1. orthorhombic FeNi5 (010) (Cmmm), 5.2 Å film: HSE06 hybrid DFT (remark: doubtful) D(E) averaged from about 0.2 eV below to about 0.2 eV above EF 0.279 states/eV per atom, spin polarization ratio near the Fermi energy -25.38 %
2. cubic MgRh4Se8 (001) (F-43m), 15.6 Å film: HSE06 hybrid DFT D(E) averaged from about 0.2 eV below to about 0.2 eV above EF 0.405 states/eV per atom
3. La2Ir2Pt2P3 (I-4m2), (100) surface, 6.1 Å film: HSE06 hybrid DFT D(E) averaged from about 0.2 eV below to about 0.2 eV above EF 0.492 states/eV per atom
4. rhombohedral IrPt3Sb8 (0001) (R-3), 7.5 Å film: DFT (PBEsol) D(E) averaged from about 0.2 eV below to about 0.2 eV above EF 0.633 states/eV per atom
5. bct tin (001) (I4/mmm), 11.8 Å film: MGGAC (remark: doubtful) D(E) averaged from about 0.2 eV below to about 0.2 eV above EF 0.532 states/eV per atom
6. rhombohedral Ti2AlC (R3m): EV93 D(E) averaged from about 0.2 eV below to about 0.2 eV above EF 0.357 states/eV per atom, mean Fermi velocity ⟨vF⟩ 4.120 10⁵ m/s
7. rhombohedral MgVN2 (10-10) (R-3m), 5.8 Å film: r2SCAN+D3(BJ)-ATM D(E) averaged from about 0.2 eV below to about 0.2 eV above EF 0.130 states/eV per atom, spin polarization ratio near the Fermi energy 80.86 %, maximum local spin moment 1.579 Bohr magnetons
8. tetragonal Y2ZnAl (110) (P4/mmm), 7.5 Å film: HSE12+SOC D(E) averaged from about 0.2 eV below to about 0.2 eV above EF 0.531 states/eV per atom